Calculated properties

We ran r²SCAN-D4//ωB97X-D3(BJ) on the gas-phase ion-pair formation e⁻ + AlMe2(hmds) → AlMe2⁺ + hmds⁻ + e⁻ (hmds: bis(trimethylsilyl)amido) (remark: not checked against measurements) and found that its thermochemical threshold energy at 0 K is 8.40 eV. We ran ωB97M-V//ωB97X-D3(BJ) on the gas-phase dissociative ionization e⁻ + CoCp(SMe2) → CoCp + Me2S⁺ + 2 e⁻ (remark: not checked against measurements) and found that its thermochemical threshold energy at 0 K is 9.91 eV. When the gas-phase dissociative ionization e⁻ + BCpMe2 → BCpMe⁺ + CH3 + 2 e⁻ is calculated with PBE0-D3(BJ)//ωB97X-D3(BJ) (remark: not checked against measurements), the thermochemical threshold energy at 0 K is 8.38 eV. We ran PBE0-D3(BJ)//ωB97X-D3(BJ) on the gas-phase dissociative ionization e⁻ + Mg(OiPr)2 → Mg(OiPr) + OiPr⁺ (rearranged) + 2 e⁻ (remark: not checked against measurements) and found that its thermochemical threshold energy at 0 K is 9.46 eV.